α-cristobalite SiO2(101) slab bearing 4.9 single silanols (≡Si-OH) per square nanometer of surface, band of the Si-O stretch of OH bonded to Si (mixed with the motion of the slab's own bonds; bend of OH bonded to Si; the higher in wavenumber of 2 such; 6 modes per cell) at the reacting site after the step Hf-O-H* + ZrCl4 → Hf-O-ZrCl3* + HCl (earlier: HfCl4 binds at O-H and loses Cl as HCl, then H2O replaces the grafted group's Cl with OH, releasing HCl (three times)), 1.6 nm² surface cell by DFT-PBEsol (remark: not checked against measurements; the product may have lower forms) -> infrared intensity per cell for polarization perpendicular to the surface 98 km/mol